Computed values

| Crystal | Symmetry | System | Method | Remark | Result |
|---|---|---|---|---|---|
| orthorhombic Ag2CdSSe3Sn | #38 | - | PET-OMAD-S (machine-learned potential) | - | bulk modulus 50 GPa |
| cubic ordered Sn0.5Si2.5N4 | #216 | - | SevenNet-0+D3(BJ) (machine-learned potential) | without LO-TO splitting | highest zone-center phonon frequency 1087 cm⁻¹ |
| trigonal AlF6NiTl | #149 | +3.6% equibiaxial strain in (0001) | DFT-HSE06 | doubtful: two programs disagree under PBEsol | calculated band gap 5.56 eV |
| trigonal HfS6SnZr | #156 | - | r²SCAN+rVV10 | - | hole mass (harmonic mean over directions) 0.868 m_e; shear modulus (Hill average) 25.30 GPa; Young's modulus (Hill average) 62.09 GPa; elastic constant C11 144.9 GPa; elastic constant C12 31.83 GPa |
| tetragonal ordered Mg0.2Zn0.8S0.6Se0.4 | #119 | constrained to the CdZn4S3Se2 lattice | DFT-PBEsol | - | elastic Debye temperature 306.0 K |
| rhombohedral PtRh4 | #166 | constrained to the Rh4Ni lattice | rMS-RPBEl | - | calculated band gap 0.00 eV |
| hexagonal HfPTi | #189 | - | DFT-HSE06 | doubtful: it includes the strain energy of another functional's geometry | formation energy -1.21 eV per atom |
| hexagonal CaHMnP | #186 | - | MACE-MPA-0 (machine-learned potential) | not the ground state | shear modulus (Hill average) 29.83 GPa; Young's modulus (Hill average) 72.85 GPa; elastic constant C11 75.44 GPa; elastic constant C12 23.67 GPa; elastic constant C13 26.61 GPa; elastic constant C33 88.39 GPa |
| tetragonal Ga2Mo3 | #127 | constrained to the Mo3Al2 lattice | rev-vdW-DF2 | - | calculated band gap 0.00 eV |
| PbTa2O6 | P-31m | - | DFT-PBEsol | - | elastic Debye temperature 315.4 K |
| trigonal AsO6SbSr | #162 | - | LDA (VWN) | doubtful: it includes the strain energy of another functional's geometry | energy relative to the P312 order 28.53 meV/atom |
| orthorhombic C4CrMo2W | #25 | Pmm2 ordered phase, 22% dissimilar pairs | RPA@r²SCAN | - | energy relative to the Pmm2 order with 44% unlike pairs 0.842 meV/atom |
| BeHg3S4 | I-42m | - | PET-OMat-S (machine-learned potential) | - | lowest optical phonon at the zone centre (negative if imaginary) 34.78 cm⁻¹ |
| trigonal PtS8Sn3 | #164 | - | rev-vdW-DF2 | - | volume 21.8 Å³ per atom |
| BaRu2Ge2 | Fddd | - | BEEF-vdW | - | density of states within about 0.2 eV of the Fermi level 0.306 states/eV per atom |
| tetragonal AlCoMn | #107 | - | DFT-HSE06 | - | density of states within about 0.2 eV of the Fermi level 0.216 states/eV per atom; spin polarisation near the Fermi level 15.44 %; largest spin moment on one atom 3.935 μB |